Computed values

Task: estimate the GFN1-xTB (tight binding) result for Si3C2Ge (P3m1) (at 4 GPa) (remark: doubtful: it relaxed to a cell whose proportions differ from the given one's by over 8%).
Answer: density of states within about 0.2 eV of the Fermi energy 0.116 states/eV per atom

Q: What does PBEsol give for ZnY (Pm-3m) (on the lattice of MgY)?
A: The density of states within about 0.2 eV of the Fermi energy is 1.132 states/eV per atom, the average Fermi velocity is 3.292 10⁵ m/s, the intraband plasma frequency ω_p (isotropic average) is 4.059 eV and the orientationally averaged ρλ figure of merit is 12.31 10⁻¹⁶ Ω m².

Q: What does PW91 give for B2 CoAl?
A: The density of states within about 0.2 eV of the Fermi energy is 0.427 states/eV per atom, the average Fermi velocity is 2.823 10⁵ m/s, the intraband plasma frequency ω_p (isotropic average) is 3.949 eV and the orientationally averaged ρλ figure of merit is 17.32 10⁻¹⁶ Ω m².

Task: estimate the vdW-DF-C09 result for MnHg2Ge2 (Fmmm) (remark: not the ground state).
Answer: density of states within about 0.2 eV of the Fermi energy 0.397 states/eV per atom, spin polarization around the Fermi energy 44.24 % and highest spin magnetic moment among all atomic sites 0.743 Bohr magnetons

Task: estimate the PBE result for WTiSe2Te2 (P3m1).
Answer: density of states within about 0.2 eV of the Fermi energy 0.391 states/eV per atom

Task: estimate the r²SCAN result for B2 CoSi.
Answer: density of states within about 0.2 eV of the Fermi energy 0.335 states/eV per atom, spin polarization around the Fermi energy -45.19 %, highest spin magnetic moment among all atomic sites 0.953 Bohr magnetons and total energy with respect to the P213 structure 154.5 meV per atom

Task: estimate the PBEsol result for WC-type NbN.
Answer: density of states within about 0.2 eV of the Fermi energy 0.118 states/eV per atom

Task: estimate the PBE result for Ti2TaVSi4 (Pmmm) (+1.2% strain applied along the [100] axis).
Answer: density of states within about 0.2 eV of the Fermi energy 0.582 states/eV per atom

Q: What does PBE give for K2IrF6 (P-3m1)?
A: The density of states within about 0.2 eV of the Fermi energy is 0.757 states/eV per atom, the spin polarization around the Fermi energy is -99.22 % and the highest spin magnetic moment among all atomic sites is 0.692 Bohr magnetons.

Q: What does PBE give for bcc Ru?
A: The density of states within about 0.2 eV of the Fermi energy is 2.012 states/eV per atom and the average Fermi velocity is 3.601 10⁵ m/s.

Task: estimate the LDA+SOC result for marcasite-type NiAs2 (+1.6% biaxial strain parallel to (001)).
Answer: density of states within about 0.2 eV of the Fermi energy 0.421 states/eV per atom

Q: What does RPBE give for a 2D sheet of NbWS4?
A: The density of states within about 0.2 eV of the Fermi energy is 0.445 states/eV per atom.

Q: What does PBE give for Ni3Pt (Pm-3m) (on the lattice of Ni3Fe)?
A: The density of states within about 0.2 eV of the Fermi energy is 1.567 states/eV per atom, the spin polarization around the Fermi energy is -49.54 % and the highest spin magnetic moment among all atomic sites is 0.538 Bohr magnetons.

Task: estimate the PBE result for WC-type MoC (under 3 GPa pressure).
Answer: density of states within about 0.2 eV of the Fermi energy 0.214 states/eV per atom, average Fermi velocity 5.554 10⁵ m/s, intraband plasma frequency ω_p (isotropic average) 4.197 eV, ω_p (basal plane) 4.355 eV, Drude plasma frequency for light polarized along c 3.862 eV and orientationally averaged ρλ figure of merit 16.47 10⁻¹⁶ Ω m²

Task: estimate the PBEsol result for InAuAl2P4 (Pmm2) ([010] axis strained by -2.4%, remaining dimensions unchanged).
Answer: density of states within about 0.2 eV of the Fermi energy 0.310 states/eV per atom, ΔE vs. the undeformed cell 4.064 meV per atom and uniaxial tensile stress (negative in compression) -2.695 GPa

Q: What does PBEsol give for Be5Pd (F-43m)?
A: The density of states within about 0.2 eV of the Fermi energy is 0.145 states/eV per atom.